Simulation summary

Task: estimate the r2SCAN result for ordered Ga0.75Al0.25N (Cm).
Answer: mean atomic volume 11.2 Å³ per atom